Simulation summary

Formula, Symmetry, System, Functional, Remark, Result
"O-substituted ZrN(100) (1.2 N per nm² replaced, starting from the bare surface)", -, cell area 0.84 nm², r²SCAN+rVV10, from a provisional projection, average O–Zr ICOHP of added O bonded to 5 Zr -2.49 eV; average O–Zr ICOBI of added O atoms coordinated to 5 Zr 0.32
amorphous Ga-Zn-O with Ga:Zn = 1:2, -, "O atom (bonded to 4 Zn; 3.97 Å from the defect) at an O vacancy (charge 0; the missing O was bonded to 4 Zn; nearest metals Zn at 1.7 Å, Zn at 1.8 Å, Zn at 2.0 Å, Zn at 3.1 Å and Zn at 3.3 Å)", r2SCAN, not checked against measurements; a learned potential made the glass; with the core hole its sign may differ, "O 1s binding energy shift in the initial-state approximation, relative to the O mean in the pristine film 0.14 eV; change in the atom's initial-state O 1s binding energy on introducing the defect -0.02 eV"
amorphous phase of In-Ga-Zn-O with 4:2:3 cation stoichiometry, -, "In atom (neighbours O at 2.09, 2.10, 2.11, 2.23 and 2.38 Å; nearest metal In at 3.33 Å; 7.32 Å from the defect) at an O vacancy holding one H (charge 0; as H on metal; the missing O was bonded to 3 In; nearest metals In at 2.1 Å, In at 2.2 Å, In at 2.3 Å, Ga at 3.0 Å and Zn at 3.4 Å)", LAK on r²SCAN geometries, not checked against measurements; a learned potential made the glass; it may ionize in a larger cell; the isotropic part lacks core polarization; this form is never the stable one in HSE06, a_iso(¹¹⁵In) 73.0 MHz; principal ¹¹⁵In hyperfine coupling constant of least magnitude 73.0 MHz; intermediate-magnitude principal value of the ¹¹⁵In hyperfine tensor 73.0 MHz; principal hyperfine parameter A_ii of ¹¹⁵In (largest in magnitude) 74.0 MHz
amorphous Ga-Zn oxide (Ga:Zn = 2:1), -, "Zn atom (bonded to 4 O at 1.97 to 1.98 Å), defect-free, quenched sample 8", r²SCAN with semicore states, such values missed their lab check; a learned potential made the glass, ⁶⁷Zn quadrupole coupling constant (C_Q) -10.4 MHz
α-quartz SiO2, P3221, "B on Si's site next to Hf on Si's site, charge 0, spin 1/2, about C1 symmetry, nucleus: Si with 4 O at 1.60 to 1.65 Å, 3.02 Å from the atom with the most spin", r²SCAN on HSE06 geometries, -, Voronoi atomic spin population ρ -0.001 electrons
amorphous In-Zn-O with In:Zn = 5:1, -, "In atom (with a share of the trapped electrons; neighbours O at 2.06, 2.13, 2.16 and 2.21 Å; nearest metal In at 3.02 Å; 2.19 Å from the defect) at an O vacancy (charge 0; the missing O was bonded to 3 In; nearest metals In at 1.8 Å, In at 1.9 Å, In at 2.2 Å, Zn at 3.4 Å and Zn at 3.5 Å)", LAK on r²SCAN geometries, "such values missed their lab check, which had only other elements; a learned potential made the glass; it may ionize in a larger cell; includes a lasting rearrangement of the glass", C_Q (e²qQ/h) of ¹¹⁵In 315 MHz; asymmetry parameter of the nuclear quadrupole interaction 0.47
bilayer of GaSe-type GaInS2 (S-Ga-In-S from the bottom) on GaSe sliding from AbbA BccB to AbbA CaaC stacking, -, "stacking listed bottom to top, anions in uppercase, layers strained to a common in-plane lattice constant", optB86b-vdW, not checked against measurements; sensitive to the choice of valence shells, interlayer binding energy (in AbbA BccB stacking) 18.83 meV/Å²; sliding barrier (out of AbbA BccB stacking) 16.60 meV per unit cell; sliding barrier per area (out of AbbA BccB stacking) 1.364 meV/Å²; sliding barrier (out of AbbA CaaC stacking) 14.90 meV per unit cell; peak interlayer shear stress (out of AbbA BccB stacking) 313 MPa
monoclinic HfO2, P21/c, "Ba on Hf's site next to S on O's site, charge +2, at a 3-fold site of O, C1 symmetry, atom: the defect's S, with 2 O, 3 Hf and 1 Ba as neighbours", HSE06 at r²SCAN's lattice, -, highest single-atom vibrational wavenumber with all other atoms frozen 561 1/cm
clean InP(110), -, "O atom (bonded to H and O, and to In of the surface) of intact adsorbed H2O2, areal coverage of 0.68 per square nanometer", r²SCAN on r²SCAN+rVV10 geometries, "at best metastable, as a reacted form is lower; less sure, as electrons probably drifted into a level that the hole pulls down", "QTAIM charge of O in the presence of the core hole, including the hole's charge -0.51 e; ΔN_Bader of the adsorbate (core-hole state minus ground state, overestimates charge transfer) 0.48"
gaseous SbMe3, -, name: trimethylantimony, binary-encounter-Bethe (BEB) theory on G0W0 levels//ωB97X-D3(BJ), this method missed its lab check, total electron-impact ionization cross section at the peak 15.0 Å²
"hydroxylated wurtzite ZnO(10-10), with 3.0 terminal OH, 3.0 bridging OH and 3.0 H2O per nm²", -, "reaction O-H* + Ti(OiPr)4 → O-Ti(OiPr)3* + iPrOH (first ligand exchange), 1.34 nm² cell", r²SCAN+rVV10, -, zero-point correction to E_ads before reaction 0.01 eV; difference in zero-point energy between the separated products and the separated reactants (products minus reactants) 0.00 eV
β-Si3N4, -, "phosphorus replacing silicon (PSi), charge state -1, P relaxed off-center, resembling an interstitial–vacancy pair", r²SCAN + T-matrix, not checked against measurements; the defect's scattering is probably a little low; a charged defect's resonance can depend on the cell's size; this method makes the pure crystal's conductivity far too high, "lowest frequency of resonant phonon scattering, identified from phase shifts, sharp or broad 5.4 THz"